Compound	Space group	Method	Computed direct band gap [eV]	ρ [g/cc]
RbMn2AsS	I4mm	DFT-HSE06	2.05	3.95
RaAg2S2	I4/mmm	HSEsol	1.71	7.43